DFT results

Calculations on a 2D sheet of calcium lead iodide (Ca$_{2}$PbI$_{6}$) (space group P$\bar{3}$1m) (thickness 1 layer) with r²SCAN+D3(BJ) yield an electron affinity χ of 2.78 eV. With HSE06 hybrid DFT, we obtain for the (100) surface of Mg$_{3}$ZnGa$_{4}$ intermetallic (space group Immm) (film thickness 4.5 Å) a WF of 3.42 eV. Calculations on the (110) surface of La$_{2}$AsSe (space group P4/mmm) (film thickness 9.1 Å) with HSE06 hybrid DFT (remark: doubtful) yield a DOS within ~0.2 eV of E$_{F}$ of 0.266 states/eV per atom. With HSE06 hybrid DFT, we obtain for the (001) surface of HfCrSi (space group Pnma) (11.7 Å film) a DOS within ~0.2 eV of E$_{F}$ of 0.505 states/eV per atom. With r2SCAN meta-GGA, we obtain for a neutral zirconium vacancy defect (Vac$_{\mathrm{Zr}}$) (7-fold site) in zirconium silicide (Zr$_{5}$Si$_{4}$) (space group P6$_{3}$/mcm) (periodic cell with 36 atoms) a mean outward relaxation of the nearest neighbours around the defect of -0.049 Å and a maximum host-atom displacement of 0.356 Å. Calculations on the (11$\bar{2}$0) surface of wurtzite AlAs (space group P6$_{3}$mc) (film thickness 18.0 Å) with GGA-PBEsol yield a γ$_{surf}$ of 0.74 J/m^2. Calculations on a neutral zirconium vacancy defect (Vac$_{\mathrm{Zr}}$) in lead zirconium titanium oxide (Pb$_{3}$Zr$_{2}$TiO$_{9}$) (space group Amm2) (30-atom simulation cell, with respect to the elemental phases) with GGA-PBEsol yield an E$_{form}$ of 13.26 eV. Calculations on lead incorporated on the silver sublattice (Pb$_{\mathrm{Ag}}$) (13-fold site) in Ag$_{2}$Sn intermetallic (space group P$\bar{6}$2m) (1 of 18 replaced) with GGA-PBEsol yield a DOS within ~0.4 eV of E$_{F}$ of 0.321 states/eV per atom. With r²SCAN+rVV10, we obtain for selenium incorporated on the nitrogen sublattice (Se$_{\mathrm{N}}$) in GaZnNO (space group Pca2$_{1}$) (1 of 8 replaced) (remark: doubtful) a substitution energy E$_{sub}$ of 2.33 eV. Calculations on Ti4AuZn (space group P4/mmm) with r2SCAN meta-GGA yield a length of lattice vector a of 3.029 Å and a c of 10.79 Å. With rSCAN, we obtain for a neutral sulfur vacancy defect (Vac$_{\mathrm{S}}$) (next to 6 Pb) in magnesium lead sulfide (MgPb$_{3}$S$_{4}$) (space group R$\bar{3}$m) (periodic cell with 32 atoms) a computed largest E$_{g}$ near the Fermi energy of 0.592 eV and a computed gap between the highest occupied and lowest unoccupied levels of 0.592 eV. With r2SCAN meta-GGA, we obtain for the (110) surface of Rh8Ni (space group I4/mmm) (5.6 Å film) a ⟨d$_{NN}$⟩ of 2.584 Å, a distance between the top and bottom atomic planes of the slab of 3.600 Å and a minimum atomic pair distance r$_{min}$ of 2.581 Å.